With ωB97X-D3(BJ), we obtain for gaseous SbMe2(NEt2) (name: (diethylamido)dimethylantimony) a Hirshfeld charge on the Sb atom of 0.33 e, a least positive Hirshfeld charge on one methyl ligand of -0.10 e, a most positive Hirshfeld charge on one methyl ligand of -0.09 e and a Hirshfeld charge on the diethylamido ligand of -0.15 e.